Task: estimate the optB88-vdW//r2SCAN+rVV10 result for MoO2Cl2 adsorbed on a full inhibitor layer of ethanethiol (bound by EtSH + OH* → C2H5S* + H2O; 4.5 per nm²) on non-crystalline Al$_2$O$_3$ with 7.2 surface OH groups per square nanometer (1.11 nm² supercell) (remark: not checked against measurements; one patch of a glass that a learned potential made; the slab has a lower form).
Answer: molecular adsorption energy (negative if bound) -1.01 eV

Task: estimate the r2SCAN-D4//ωB97X-D3(BJ) result for gaseous NHCl (name: chlorohydridonitrogen) (remark: not checked against measurements; a ground state's spin is unsure).
Answer: adiabatic ionization energy 10.36 eV

Task: estimate the HSE06 (relaxed in HSE06) result for a single F-for-O substitution in amorphous-phase InGaZnO$_4$ (at an O site originally bonded to Ga at 1.88 Å, Zn at 2.06 Å, Ga at 2.15 Å, In at 2.18 Å, Fermi level at the conduction band minimum, against ½F2 and ½O2) (remark: a learned potential made the glass; not checked against measurements; one site in one model; may include the glass's own relaxation).
Answer: formation energy (charge +1) -1.35 eV and formation energy (charge -1) 0.69 eV

Task: estimate the HSE06 hybrid DFT result for a beryllium dopant on a silicon site in low quartz (SiO$_2$) (charge -1, spin 1/2, about C1 symmetry, nucleus: Si with 4 O at 1.61 to 1.62 Å, 1.61 Å from the atom with the most spin) (remark: the isotropic part lacks core polarization).
Answer: isotropic ²⁹Si hyperfine coupling a 20.8 MHz and axial ²⁹Si hyperfine coupling b (A∥ = a + 2b) 0.93 MHz

Q: What does transition-state theory on rev-vdW-DF2//r2SCAN+rVV10 give for the reaction Hf(OiPr)4 → C12H27HfO4* + H* (by C-H scission; Hf(OiPr)4 = tetraisopropoxohafnium) at a full inhibitor layer of acetic acid (bound by AcOH → C2H3O2* + ½ H2; 7.4 per nm²) on pristine W(110) (1.48 nm² surface unit cell, gas-phase pressure of 10 Pa) (remark: not checked against measurements; from a constrained structure, not a true saddle; the inhibitors move aside, over an unknown barrier; with estimated vibrations)?
A: The Arrhenius activation energy of the reaction from the adsorbed state (250 °C) is 4.28 eV, the log10 of the rate constant of the reaction from the adsorbed state in s⁻¹ (250 °C) is -31.6 and the log10 of the reaction probability per collision (250 °C) is -45.3.

Q: What does r2SCAN+rVV10 give for the monoclinic P21/c phase of Hf$_{0.5}$Zr$_{0.5}$O$_2$ with 6.25 cat.% Y, a compensating O-vacancy site fraction of 1.56% and an uncompensated one of 3.12% (fully relaxed Hf$_{15}$Zr$_{15}$Y$_2$O$_{61}$ supercell, one special quasi-random structure) (remark: an electronic state is unsure)?
A: The effective coordination number of Y is 6.7, the mean bond length of Y is 2.266 Å, the effective coordination number of Hf is 6.3, the mean bond length of Hf is 2.118 Å, the effective coordination number of Zr is 6.4 and the mean bond length of Zr is 2.137 Å.

Q: What does RPBE//rev-vdW-DF2 give for the reaction Mo(C2H5)Cp2Cl* → Mo(C2H4)Cp2Cl* + H* on Mo(110) (remark: this method puts whole depositions too far uphill)?
A: The reaction energy (each species adsorbed separately) is -0.85 eV.

Task: estimate the RPBE//rev-vdW-DF2 result for Ti(N(CH$_3$)$_2$)Cl$_2$* → TiCl$_2$* + N(CH$_3$)$_2$* on the Al-terminated γ-TiAl(110) surface (remark: this method puts whole depositions too far uphill; may include the slab's own magnetism).
Answer: reaction energy (each species adsorbed separately) 0.21 eV

Q: What does r2SCAN+rVV10 give for a polar o-phase (Pca21) ZrO$_2$ (100) film with 2 layers of metal ions and vacuum on both sides (polar along c, each face carrying 2 × 2 F in place of 2 O per 26 Å²) (remark: not checked against measurements; rough, as the bare film leaves this phase)?
A: The energy change from the bare film (per O replaced by 2 F, taking up HF and giving off H2O, negative if favorable) is -2.146 eV.

Q: What does ωB97M-V/SMD//B3LYP-D4 give for the aqueous reaction H3PO4 + Ga(OH)2(OGaF2(H2O))(H2O) → P(O)(OH)2(OGaF2(H2O)) + Ga(OH)3(H2O) (solutes in molecular (undissociated) form, 1 M in pure water, implicit solvation only) (remark: checked against only a few measurements)?
A: The Gibbs energy of reaction at 25 °C is 8.8 kJ/mol and the electronic energy of reaction is 11.7 kJ/mol.

Q: What does RPBE//rev-vdW-DF2 give for the reaction acac* → CH3C(CH)O* + CH3CO* on Al-terminated RuAl(100) (acac: acetylacetonate)?
A: The activation barrier from the adsorbed reactant is 0.36 eV.

Task: estimate the r2SCAN meta-GGA result for an O atom (bonded to 3 In; 3.63 Å from the defect) at an O vacancy holding two H (charge 0; as two H on metals; the missing O was bonded to 1 In, 1 Ga and 2 Zn; nearest metals Zn at 2.0 Å, Zn at 2.0 Å, Ga at 2.5 Å, In at 2.8 Å and Zn at 3.1 Å) in amorphous InGaZnO_x (In/Ga/Zn molar ratio 2/1/2) (remark: such values missed their lab check; a learned potential made the glass; includes a lasting rearrangement of the glass).
Answer: quadrupole coupling C_Q of ¹⁷O 4.73 MHz and field-gradient asymmetry η 0.72

Q: What does transition-state theory with Eckart tunneling on ωB97M-V//ωB97X-D3(BJ) give for the gas-phase protolysis TiBr4 + HN(CH3)2 → Ti(N(CH3)2)Br3 + HBr (remark: this method missed its lab check on rates)?
A: The log10 of the reaction probability per collision (100 °C, high-pressure limit) is -10.3, the log10 of the reaction probability per collision (200 °C, high-pressure limit) is -9.1, the log10 of the reaction probability per collision (300 °C, high-pressure limit) is -8.4 and the log10 of the reaction probability per collision (400 °C, high-pressure limit) is -7.8.

Task: estimate the r2SCAN+rVV10 result for pyridine adsorbed on bare Si(100), with buckled dimers (p(2×2)) (coverage 0.85 × 10¹⁴ cm⁻², molecular state).
Answer: deformation energy of the surface 0.26 eV, deformation energy of the adsorbate 0.05 eV, interaction energy of the deformed adsorbate and surface -2.30 eV and nonlocal dispersion term of the adsorption energy -0.29 eV

Task: estimate the r2SCAN+rVV10 result for monoclinic (P21/c) Hf0.5Zr0.5O2 with Gd on 6.25% of the cation sites, Ge on 3.12% of the cation sites and compensating vacancies on 1.56% of the O sites (stress-free, one quasi-random Zr15Hf14Gd2GeO63 cell).
Answer: mean Bader charge of Gd 2.20 e, mean Bader charge of Hf 2.72 e, mean Bader charge of Zr 2.68 e, mean Bader charge of Ge 2.46 e and mean Bader charge of O -1.35 e

Q: What does LC-ωPBE-D3(BJ)/SMD//B3LYP-D4 give for the aqueous cleavage of the Si-N bond of Si(OH)2-NH in the ring Si(OH)2NH(SiH2NH) (a cluster model of silicon nitride) by OH⁻ (3 further explicit waters, etchant at 1 mol/L, associative path) (remark: this method missed its lab check; ωB97M-V's Si-N barriers are far below those from measured etch rates)?
A: The Gibbs energy barrier at 25 °C (largest rise from the reactants or any minimum reached first) is 47.3 kJ/mol and the log10 of the Eyring rate per bond in s⁻¹ (25 °C, 1 mol/L of etchant) is 4.5.

Task: estimate the scalar-relativistic r2SCAN result for an isolated pair of neutral Kr and Os atoms (lowest electronic state found, the interaction energy over the bare nuclei's repulsion) (remark: not checked against measurements).
Answer: screening function (0.35 Å apart) 0.0827, screening function (0.4 Å apart) 0.0649, screening function (0.45 Å apart) 0.0515, screening function (0.5 Å apart) 0.0408, screening function (0.6 Å apart) 0.0257 and screening function (0.7 Å apart) 0.0170

Task: estimate the PBE0-D3(BJ)/SMD//B3LYP-D4 result for the aqueous cleavage of the Ga-N bond of Ga(OH)2(H2O)-NHGa(OH)2(H2O) (a cluster model of GaN) by oxalic acid (3 additional explicit waters, etchant concentration 1 mol/L, via initial coordination of the entering group to the metal) (remark: this method missed its lab check; rough, as its top isn't a saddle; the metal has fewer neighbors than in many solids, so may react far more easily than its film; the metal may hold too few waters; ωB97M-V's barriers on metals are below measured ones; forms with a further bridge, which can be much lower, were left out).
Answer: Gibbs energy barrier at 25 °C (largest rise from the reactants or any minimum reached first) 69.6 kJ/mol and log10 of the Eyring rate per bond in s⁻¹ (25 °C, 1 mol/L of etchant) 0.6

Task: estimate the HSE06 ΔSCF on r2SCAN+rVV10 geometries result for InP(100)-(2×2), ending in P dimers with one H each (remark: its lab check passed, but had no case like this).
Answer: core-level P 2p3/2 binding energy (interior line, about 6 Å deep, from the vacuum level, calibrated to one measured line) 133.21 eV

Task: estimate the r2SCAN on r2SCAN+rVV10 geometries result for a Si atom (in Cl2Si; bonded to 2 Cl, and to 3 Co of the surface) of reacted SiHCl3 (split into Cl2Si (on Co), H (on Co) and Cl (on Co)) on bare Co(0001) surface (surface coverage 1.19 nm⁻²) (remark: other products may be lower).
Answer: Bader charge of Si (ground state) 1.48 e, Bader charge of Si (with the core hole, counting its charge) 0.66 e and adsorbate's gain of Bader electrons with the core hole (which overstates the charge transfer) 1.40

Q: What does HSE06 on r2SCAN+rVV10 geometries give for a free-standing slab model of the (010) surface of polar orthorhombic Pmn2_1 HfO$_2$ containing 6 cation layers (indexed with a = 3.4 Å, b = 5.1 Å, c = 3.8 Å, no adsorbates) (remark: this method missed its lab check; the k-mesh can miss a band edge)?
A: The ionisation energy (from the bulk band edge, mean of both faces) is 9.25 eV.

Task: estimate the DFT (PBEsol) result for the band of the C-H stretch of CH3 bonded to N (the 2nd highest in wavenumber of 4 such; one mode per cell) at the reacting site after the step N-H* + Hf(NEtMe)4 → N-Hf(NEtMe)3* + HNEtMe on β-Si$_3$N$_4$(0001) covered with NH$_2$ (6.0 nm⁻²) and NH (6.0 nm⁻²) (cell area 1.5 nm²) (remark: such values missed their lab check in r2SCAN+rVV10; the product may have lower forms).
Answer: harmonic wavenumber 2997 cm-1

Q: What does HSE06 hybrid DFT give for interstitial arsenic in 1T-HfS$_2$ [P$\bar{3}$m1] (remark: a lower state may be missing; a further charge may be stable; this method missed its lab check)?
A: The lowest stable charge is -1 e.

Task: estimate the ωB97X-D3(BJ) result for gaseous SnO2⁺ (doublet, cation of: tin dioxide).
Answer: zero-point energy 0.116 eV

Task: estimate the transition-state theory on ωB97M(2)//PBE0-D3(BJ) result for the gas-phase reaction Ru(allyl)2(CO)2 + NH3 → Ru(allyl)(NH2)(CO)2 + propene (remark: not checked against measurements; the saddle lies below the separated products; the barrier from the reactants' complex may be much higher).
Answer: log10 of the rate per molecule in s⁻¹ under 100 Pa of the co-reactant (200 °C) -6.7, log10 of the rate per molecule in s⁻¹ under 100 Pa of the co-reactant (300 °C) -5.2 and log10 of the rate per molecule in s⁻¹ under 100 Pa of the co-reactant (400 °C) -4.1

Q: What does r2SCAN + spin-orbit coupling give for HgZr$_3$ [Pm$\bar{3}$n] (r2SCAN-optimized geometry)?
A: The ballistic conductance per area (across the (001) plane) is 0.437 ×10¹⁵ S/m², the ballistic conductance per area (across the (110) plane) is 0.449 ×10¹⁵ S/m² and the ballistic conductance per area (across the (111) plane) is 0.454 ×10¹⁵ S/m².

Task: estimate the HSE06 hybrid DFT result for a Ga dangling bond back-bonded to three N atoms near the Al$_2$O$_3$/Al$_{0.25}$Ga$_{0.75}$N(0001) interface (Ga-face Al$_{0.25}$Ga$_{0.75}$N(0001)/Al$_2$O$_3$, interface no. 1, 0.8 Å on the Al$_{0.25}$Ga$_{0.75}$N side) (remark: one site in one model).
Answer: net spin moment (charge state +1) 0.00 μB, length of the Ga atom's shortest bond, to N (charge state +1) 1.883 Å and intrinsic atomic orbital (IAO) charge of the Ga atom (charge state +1) 0.94 e

Task: estimate the HSE06 hybrid DFT result for Ag substitutional at the Pt site of freestanding single-layer 1T-PtSe$_2$ (remark: such values missed their lab check).
Answer: transition level above valence band (0/-1) 1.11 eV, transition level below conduction band (0/-1) 0.87 eV and transition level relative to the vacuum level (0/-1) -5.02 eV

Task: estimate the r2SCAN+rVV10 result for the ligand transfer F* + Zn(CH3)2 → CH3* + ZnF(CH3), which hands CH3 to a top Zn atom (originally bonded to 4 F and 1 O) on fluorinated ZnO(10$\bar{1}$0) in the wurtzite structure, 11.9×10¹⁴ F/cm² (1.34 nm² surface cell) (remark: this method missed its lab check on barriers; other bonds change too; the surface is metastable, as it has a lower form).
Answer: activation barrier (from an intermediate) 0.43 eV, transition-state energy (relative to the separated reactants) -0.46 eV, reverse barrier (from an intermediate) 0.89 eV and overall barrier (largest rise from any state to a later one, desorption included) 1.81 eV

Q: What does r2SCAN molecular dynamics give for the recoil ejection of Ge from the surface of bare Ge(111), with adatoms and rest atoms (2×2) (kick along the outward normal to the Ge atom, which has 3 Ge-Ge bonds to the surface and lies 0.73 Å below the highest atom, 1.66 nm² cell at 0 K) (remark: this method missed its lab check on differences between elements' cohesive energies; from the kinematics of one elastic head-on hit from behind, so not a sputtering threshold)?
A: The minimum He ion energy to give the threshold recoil is 29.9 eV, the minimum Ne ion energy to give the threshold recoil is 8.70 eV, the minimum Ar ion energy to give the threshold recoil is 6.47 eV, the minimum Kr ion energy to give the threshold recoil is 5.95 eV, the minimum Xe ion energy to give the threshold recoil is 6.46 eV and the minimum electron energy to give the threshold recoil is 168 keV.

Q: What does r2SCAN meta-GGA give for Sn on Ta's site in ferroelectric LiTaO3 [R3c]?
A: The Bader charge of the Sn atom (defect charge +3) is 2.58 e and the Bader charge of the Sn atom (defect charge -1) is 2.63 e.

Q: What does RPBE give for Al-site Ti at the [001] symmetric tilt Σ5 (210) boundary in the L1₂ intermetallic Al$_3$Sc (one solute per 1.12 nm² of boundary area) (remark: not checked against measurements)?
A: The Rice-Wang change in the work of separation per solute atom (negative if embrittling) (solute at its most stable site on either fracture surface) is 0.26 eV.